Crystal & Space group & Case & Theory & Remark & Formation energy [eV] \\
\hline
Br$_{4}$Cl$_{2}$MnTl$_{2}$ & I4/mmm & neutral interstitial Cl ($\mathrm{Cl_{i}}$), 36-atom cell, from the pure elements & r2SCAN+rVV10 & doubtful: the cell's symmetry or starting geometry may have kept it from a lower structure & 1.71 \\
BiTi$_{3}$ & Pm$\bar{3}$n & neutral Ti monovacancy ($\mathrm{V_{Ti}}$), 32-atom cell, Ti-rich & SG4 & doubtful: it includes the strain energy of another functional's geometry & 1.39 \\
CsF$_{5}$Pb$_{2}$ & I4/mmm & neutral Pb monovacancy ($\mathrm{V_{Pb}}$), 32-atom cell, from the pure elements & r2SCAN+rVV10 & - & 4.49 \\
CdS$_{5}$TeZn$_{5}$ & P3m1 & neutral Zn monovacancy ($\mathrm{V_{Zn}}$) (site 1 of 5), 36-atom cell, from the pure elements & GGA-PBEsol & - & 3.45 \\